Simulation summary

## perovskite-type KTaO3, (111) film at +2% biaxial strain, space group Cm, pseudocubic axes a ≤ b ≤ c, single domain at 0 K and fixed strain
r2SCAN+rVV10 with PBEsol's Born charges and ε∞ results
remark: this method missed its lab check; functionals disagree over twofold along one direction; functionals disagree on how polar it is; the cell is polar, so this may be a frozen ferroelectric's response; the soft mode is very sensitive to the pseudopotentials
smallest eigenvalue of the static dielectric tensor: 103
intermediate principal value of the static permittivity tensor: 158
largest eigenvalue of the static dielectric tensor: 325